TASK gives interstitial Ag near the a-Al2O3/a-InGaZn4O7 interface (0.1 Å past interface 1 into the amorphous InGaZn4O7, for q = +3 bound to 4 O, for q = +1 bound to 4 O + 1 Zn) (remark: one site in one model; one charge is only metastable; the glass itself may hold the carrier; not converged with the cell's size; its depth differs with its charge) a +3/+2 trap level above the valence band edge of amorphous InGaZn4O7 of -0.24 eV.

TASK gives O vacancy with added S near the amorphous HfO2/amorphous InGaZn4O7 interface (in the amorphous HfO2, 0.2 Å away from interface 1) (remark: one site in one model; a metastable level in HSE06; the defect moves or rebonds away from this site; includes a wider rearrangement of the stack; an unsure charge correction; its depth differs with its charge; the same calculation in HSE06 missed its lab check) a +5/+4 trap level above the valence band edge of amorphous InGaZn4O7 of 0.87 eV.